{"compound": "B27-titanium monoboride", "system": "uniaxial strain ∥ [100]: +4.5%, transverse dimensions constant", "method": "r2SCAN+rVV10", "density of states N(E) averaged over approximately EF ± 0.2 eV [states/eV per atom]": 0.469, "E_strained − E_unstrained [meV per atom]": 27.54, "uniaxial stress σ (positive in tension) [GPa]": 17.87}
{"compound": "NbPtS₂Se₂", "space_group": "#6", "method": "r2SCAN+D3(BJ)", "density of states N(E) averaged over approximately EF ± 0.2 eV [states/eV per atom]": 0.505}
{"compound": "Sc5SnTe4", "space_group": "I4/m", "method": "OFR2", "density of states N(E) averaged over approximately EF ± 0.2 eV [states/eV per atom]": 0.629}
{"compound": "SnSi7C2", "space_group": "Imm2", "method": "DFT-PBEsol", "density of states N(E) averaged over approximately EF ± 0.2 eV [states/eV per atom]": 0.211}
{"compound": "HfZrTi2Mn2Ru2", "space_group": "P-4m2", "method": "rVV10", "density of states N(E) averaged over approximately EF ± 0.2 eV [states/eV per atom]": 0.806, "largest on-site spin moment [μ_B]": 0.358}
{"compound": "Hf₃NiO", "space_group": "#63", "method": "DFT-PBEsol", "density of states N(E) averaged over approximately EF ± 0.2 eV [states/eV per atom]": 0.651, "Voigt–Reuss–Hill shear modulus [GPa]": 86.68, "VRH-averaged elastic modulus E [GPa]": 224.1, "Poisson's ratio (Hill)": 0.293, "polycrystalline P-wave velocity [km s⁻¹]": 4.699, "speed of sound (shear waves, polycrystal) [km s⁻¹]": 2.543}
{"compound": "Ca2Al3Ga5", "space_group": "C222", "method": "DFT-PBEsol", "density of states N(E) averaged over approximately EF ± 0.2 eV [states/eV per atom]": 0.256}
{"compound": "Sr₄PdCuZn₂", "space_group": "#187", "method": "HSE06+D3(BJ)", "density of states N(E) averaged over approximately EF ± 0.2 eV [states/eV per atom]": 0.657}